Computed values

When Ag₂Sr₂TeSF₂ (No. 99) is calculated with DFT (r2SCAN), the hole mass (in the ab plane) is 0.51 m_e.
When Pb2WF8 (P-1) is calculated with r²SCAN+U+rVV10, the hole mass (along [101]) is 10 m_e.
When AuSe6Br2 (P-1) is calculated with r²SCAN+rVV10, the hole mass (at 7° from [10−1]) is 0.80 m_e, the hole mass (at 22° from [1−11]) is 2.6 m_e and the hole mass (at 21° from [110]) is 9.4 m_e.
When LiNiO2 (C2/m) is calculated with r²SCAN+U, the hole mass (at 19° from a) is 0.81 m_e, the hole mass (along b) is 1.9 m_e and the hole mass (at 19° from the normal to the ab plane) is 2.6 m_e.
We ran r²SCAN+rVV10 on C₁₄H₁₄N₁₂O₆Zn (No. 2) and found that its hole mass (at 7° from [101]) is 4.6 m_e, its hole mass (at 9° from [1−1−1]) is 11 m_e and its hole mass (at 14° from [110]) is 38 m_e.
When FeClO2 (P2/c) is calculated with r²SCAN+U, the hole mass (along b) is 0.61 m_e, the hole mass (at 3° from a) is 1.9 m_e and the hole mass (at 3° from the normal to the ab plane) is 3.2 m_e.
We ran r²SCAN+rVV10 on AuInSe₂ (gold indium selenide) (No. 121) and found that its hole mass (in the ab plane) is 3.4 m_e and its hole mass (along c) is 0.57 m_e.
When BPS4 (I222) is calculated with r²SCAN+rVV10, the hole mass (along a) is 0.93 m_e, the hole mass (along b) is 1.8 m_e and the hole mass (along c) is 4.5 m_e.